Nb₃Se₂Te₄ (P3m1), at p = 4 GPa; r²SCAN+rVV10; mean atomic volume: 24.0 A^3/atom
9R perovskite barium metasilicate, under biaxial strain of +2.4% in the (112̄0) plane, other dimensions fixed; rigid-ion Morse (force field); strain energy Es: 15.06 meV/atom; ⟨σ∥⟩ (tension positive): 7.695 GPa
Li2SrCaSb2 (P-3m1); DFT-HSE06; calculated E_gap: 1.02 eV
BaGaPO (P3m1); DFT-PBEsol; mean atomic volume: 21.4 A^3/atom
ordered MgSe₀.₅Te₀.₅ (P4/mmm); DFT-HSE06; calculated direct band gap: 1.651 eV
ordered MgSiAs₁.₅P₀.₅ (C2); SCAN+rVV10 (remark: doubtful: it includes the strain energy of another functional's geometry); excess enthalpy over a mechanical mixture of I4̄2d MgSiP₂ and I4̄2d MgSiAs₂: 2.346 meV/atom
K₂SiCl₆ (Fm3̄m), in the Rb₂SiCl₆ lattice; DFT-HSE06; calculated E_gap: 4.74 eV
SrAg₂PbS₄ (I4̄2m), ε_[100] = +0.75%, uniaxial; AM05; calculated E_gap: 0.00 eV